Calculated properties

- GaB2NP2 in P3m1: GGA-PBEsol hole effective mass (harmonic mean over directions) 0.372 m₀, G_VRH 132.5 GPa, Hill Young's modulus EH 314.3 GPa, C11 368.7 GPa, C12 70.07 GPa
- TiSnPt2S7Te in Cm: MACE-MPA-0+D3(BJ) (machine-learned potential) G_VRH 21.95 GPa, Hill Young's modulus EH 58.08 GPa, Γ-point frequency of the computational cell's topmost phonon branch 346.5 cm⁻¹, excess enthalpy over a mechanical mixture of Cm Sn2Pt2S7Te and Cm Ti2Pt2S7Te 14.47 meV/atom, Hill-averaged Poisson ratio 0.323, longitudinal wave velocity of the polycrystalline aggregate 3.730 km/s